Simulation summary

Calculations on rhombohedral LaFeO<sub>3</sub> [R3m] with PBE yield a largest spin moment on one atom of 3.617 μB. Experimentally, LaFeO3 (orthorhombic perovskite, Pnma) has an ordered moment of 4.4 μB (for Fe, neutron diffraction).
Calculations on orthorhombic MnSnO<sub>4</sub> [Cmmm] with LDA yield a largest spin moment on one atom of 2.663 μB.
Calculations on tetragonal Ni<sub>6</sub>PbO<sub>8</sub> [I4/m] with r2SCAN yield a largest spin moment on one atom of 0.010 μB.
Calculations on rhombohedral RbMnVO<sub>4</sub> [R-3] with r2SCAN yield a largest spin moment on one atom of 4.450 μB.
Calculations on hexagonal Co<sub>3</sub>Zn<sub>2</sub>O<sub>8</sub> [P6<sub>3</sub>mc] (-0.5% biaxial strain in the (0001) plane) with r2SCAN yield a largest spin moment on one atom of 0.677 μB, an energy relative to the unstrained cell of 0.609 meV/atom and a mean in-plane stress, positive in tension of -1.840 GPa.
With r2SCAN, we obtain for cubic Ba<sub>4</sub>MoMn<sub>3</sub>O<sub>12</sub> [Im-3m] a largest spin moment on one atom of 3.550 μB.
With r2SCAN, we obtain for orthorhombic CrNbO<sub>4</sub> [Cmmm] (+0.75% uniaxial strain along [010]) a largest spin moment on one atom of 2.840 μB.
With PBE+U, we obtain for triclinic LiV<sub>4</sub>Cr<sub>3</sub>O<sub>12</sub> [P1] a largest spin moment on one atom of 3.040 μB.
With r2SCAN, we obtain for trigonal Mn<sub>4</sub>V<sub>2</sub>O<sub>9</sub> [P-3c1] a largest spin moment on one atom of 4.420 μB.
Calculations on tetragonal Sr<sub>5</sub>Co<sub>2</sub>RuO<sub>10</sub> [I4/mmm] with PBE+U yield a largest spin moment on one atom of 2.330 μB.
With PBE, we obtain for tetragonal KLaMn<sub>2</sub>O<sub>6</sub> [P4/mmm] (spins ferromagnetic) a largest spin moment on one atom of 2.839 μB.
With PBE, we obtain for orthorhombic LaCoP<sub>4</sub> [Pbam] a largest spin moment on one atom of 0.000 μB.
With PBE, we obtain for CaVS3 [P4mm] a largest spin moment on one atom of 1.045 μB.
With PBE, we obtain for monoclinic Na<sub>7</sub>Mn<sub>2</sub>Sb<sub>5</sub> [P2<sub>1</sub>/m] a largest spin moment on one atom of 3.510 μB.
Calculations on rhombohedral Li<sub>4</sub>Ni<sub>3</sub>WO<sub>8</sub> [R-3m] with r2SCAN yield a largest spin moment on one atom of 1.630 μB.
With HSE06, we obtain for hexagonal Gd<sub>2</sub>O<sub>3</sub> a largest spin moment on one atom of 6.847 μB.
With HSE06, we obtain for orthorhombic MnVO<sub>4</sub> [Pmn2<sub>1</sub>] (+2.25% shear strain between [100] and [001]) a largest spin moment on one atom of 2.694 μB.
With PBE+U, we obtain for orthorhombic KEuSb<sub>3</sub> [Fddd] a largest spin moment on one atom of 6.750 μB.
With PBE+U, we obtain for NaNi5F12 [Cmmm] a largest spin moment on one atom of 1.830 μB.
Calculations on a free-standing 2D crystal of CrPS<sub>4</sub> (+1% biaxial strain in its plane) with rVV10 yield a largest spin moment on one atom of 2.792 μB.
Calculations on rhombohedral Fe<sub>3</sub>Co<sub>3</sub>B<sub>4</sub>O<sub>12</sub> [R3] with r2SCAN yield a largest spin moment on one atom of 3.600 μB.
With r2SCAN, we obtain for CaCrF5 [C2/c] a largest spin moment on one atom of 2.850 μB.
With WC, we obtain for α-Cr<sub>2</sub>O<sub>3</sub> (-1% biaxial strain in the (10-10) plane) a largest spin moment on one atom of 2.626 μB. Experiment gives unstrained Cr2O3 (corundum, R-3c) an ordered moment of 2.76 μB (for Cr, extrapolated to 0 K).
Calculations on rhombohedral Ba<sub>6</sub>SrV<sub>10</sub> [R-3m] with PBE yield a largest spin moment on one atom of 0.000 μB.